Simulation summary

| crystal | case | method | remark | net Bader charge of that fluorine atom [e] |
|---|---|---|---|---|
| F on O's site in amorphous Ga-Zn oxide (Ga:Zn = 1:1) | charge +1, as a fluoride ion, with F bonded to Ga at 2.01 Å, Ga at 2.01 Å, Zn at 2.37 Å | r2SCAN | a learned potential made the glass; a lower form exists | -0.81 |